With r²SCAN+rVV10, we obtain for SiMe4 adsorbed on bare Ir(111) (coverage 0.98 per nm², intact) a minimum H-Ir distance between adsorbate H and surface Ir of 2.36 Å and a largest C-H bond length change, adsorbed minus free molecule of 0.014 Å.